Calculated properties

Cu7P (space group No. 225), neutral phosphorus vacancy, Cu-rich case, periodic cell with 32 atoms by PET-MAD-S 1.6 (machine-learned potential) → E_form 1.2 eV
Pd3CuZn2 (space group P4/mmm), neutral Cu vacancy, 24-atom cell, from the pure elements by MACE-MPA-0 (machine-learned potential) → E_form 1.0 eV
Cs3NbO8 (space group No. 121), neutral cesium vacancy (8-fold site), 24-atom cell, chemical potentials of the pure elements by SevenNet-l3i5 (machine-learned potential) → E_form 2.9 eV
ScAl2 (space group No. 65), neutral hydrogen interstitial defect, Al-rich case, periodic cell with 72 atoms by HSE (remark: doubtful: it includes the strain energy of another functional's geometry) → E_form 0.3 eV
SnPt3S4Se4 (space group No. 8), neutral sulfur-on-platinum antisite defect (next to 3 S and 3 Se), 36-atom cell, chemical potentials of the pure elements by LDA (remark: doubtful: it includes the strain energy of another functional's geometry) → E_form 1.9 eV
Ba5Sr5Mg2 (space group C2/m), neutral Mg vacancy, 36-atom cell, from the pure elements by GGA-PBEsol → E_form 0.6 eV
BaPt4Pd8 (space group No. 12), neutral argon interstitial defect, 26-atom cell, chemical potentials of the pure elements by r2SCAN+SOC (remark: doubtful: it includes the strain energy of another functional's geometry) → E_form 4.2 eV
Ti2MnPt2PdAl2 (space group No. 115), neutral platinum-on-palladium antisite defect, 32-atom cell, chemical potentials of the pure elements by HSE (remark: doubtful: it includes the strain energy of another functional's geometry) → E_form -0.3 eV
RbCuC2 (space group No. 131), neutral copper vacancy, 32-atom cell, chemical potentials of the pure elements by HSE (remark: doubtful: it includes the strain energy of another functional's geometry) → E_form 3.9 eV
ordered In0.25Ga0.25Al0.5N (space group No. 121), neutral aluminum vacancy, 32-atom cell, chemical potentials of the pure elements by PET-OMat-S (machine-learned potential) → E_form 8.5 eV
K3CaHP2O8 (space group No. 12), neutral oxygen vacancy (3-fold site), 30-atom cell, chemical potentials of the pure elements by HSE → E_form 5.0 eV
Ba4MgIn (space group P4/mmm), neutral Ba vacancy (4-fold site), 24-atom cell, from the pure elements by GGA-PBEsol → E_form 1.4 eV
Rh3Cu (space group No. 12), neutral oxygen interstitial defect, Cu-rich case, periodic cell with 32 atoms by r2SCAN+D3(BJ)-ATM → E_form 0.9 eV
CdIn2GeN4 (space group No. 121), neutral interstitial cadmium, 32-atom cell, chemical potentials of the pure elements by MACE-MPA-0 (machine-learned potential) → E_form 4.0 eV
WMoSe2Te2 (space group Pmm2), neutral Te vacancy (next to 3 Mo), 24-atom cell, from the pure elements by r2SCAN+rVV10 → E_form 2.9 eV
Sc3CoAl3Sn2 (space group No. 157), neutral carbon interstitial defect, 27-atom cell, chemical potentials of the pure elements by BEEF-vdW (remark: doubtful: it includes the strain energy of another functional's geometry) → E_form 0.6 eV
Hf2NiCu3Ga2 (space group No. 156), neutral gallium vacancy (next to 6 Cu), 32-atom cell, chemical potentials of the pure elements by r2SCAN+rVV10 → E_form 2.7 eV
Cs3RbCu2P2 (space group Pm), neutral Cu-on-P antisite (10-fold site), 32-atom cell, from the pure elements by r2SCAN+D4 → E_form 3.9 eV
CdHg3Te4 (space group P-4m2), neutral Te vacancy (next to 4 Hg), 32-atom cell, from the pure elements by HSE (remark: doubtful: it includes the strain energy of another functional's geometry) → E_form 2.0 eV
Ge5Si5C2 (space group P3m1), neutral Si-on-C antisite (4-fold site), 36-atom cell, from the pure elements by MACE-MPA-0 (machine-learned potential) → E_form -1.5 eV
Ag3Al (space group No. 15), neutral aluminum-on-silver antisite defect (next to 9 Ag and 3 Al), Ag-rich case, periodic cell with 32 atoms by r2SCAN+D4 (remark: doubtful) → E_form 0.1 eV
ZrNiInSe3 (space group No. 63), neutral zirconium vacancy, 36-atom cell, chemical potentials of the pure elements by r²SCAN → E_form 4.6 eV
LaPdGaN (space group No. 129), neutral palladium vacancy, 32-atom cell, chemical potentials of the pure elements by r²SCAN → E_form 2.1 eV
ordered LaNiSb0.5P0.5 (space group No. 187), neutral antimony-on-phosphorus antisite defect, 24-atom cell, chemical potentials of the pure elements by WC (remark: doubtful: it includes the strain energy of another functional's geometry) → E_form 0.8 eV
Zr5Sn3C (space group P63/mcm), neutral Zr vacancy (8-fold site), 36-atom cell, from the pure elements by HSE (remark: doubtful: it includes the strain energy of another functional's geometry) → E_form 2.0 eV
Sc5In2Al (space group No. 139), neutral indium vacancy, 32-atom cell, chemical potentials of the pure elements by GGA-PBEsol → E_form 2.2 eV
Bi2Sb4SeTe8 (space group No. 156), neutral bismuth vacancy (site 1 of 2), 45-atom cell, chemical potentials of the pure elements by HSE06+D3(BJ) (remark: doubtful: it includes the strain energy of another functional's geometry) → E_form 3.2 eV
Sc2ZrPd (space group P4/mmm), neutral Pd-on-Zr antisite, 32-atom cell, from the pure elements by GGA-PBEsol → E_form -1.1 eV
PdAu4In (space group No. 12), neutral gold vacancy (next to 7 Au, 3 In and 2 Pd), 36-atom cell, chemical potentials of the pure elements by r²SCAN → E_form 0.4 eV
SrCo6S8 (space group No. 148), neutral sulfur vacancy (4-fold site), 30-atom cell, chemical potentials of the pure elements by GGA-PBEsol → E_form 2.4 eV
La12Y3Sc (space group No. 123), neutral interstitial lanthanum, 32-atom cell, chemical potentials of the pure elements by LDA (remark: doubtful: it includes the strain energy of another functional's geometry) → E_form 1.0 eV
Sr3ZrAl2O9 (space group No. 164), neutral aluminum vacancy, 45-atom cell, chemical potentials of the pure elements by GGA-PBEsol → E_form 13.6 eV